We ran ωB97M-V//r2SCAN+rVV10 on N2 adsorbed on hydroxylated monoclinic HfO2(001), with 7.6 bridging OH per nm² (coverage 0.95 per nm², intact) (remark: not checked against measurements) and found that its adsorption energy (negative if bound) is -0.24 eV.
When cyclo[C(CO)CHCHCHCH] adsorbed on Pt(111) is calculated with RPBE//rev-vdW-DF2 (remark: the same calculation in rev-vdW-DF2 missed its lab check), the adsorption energy (negative if bound) is -1.40 eV and the formation energy (against H2O(g), CH4(g) and H2(g)) is 8.37 eV.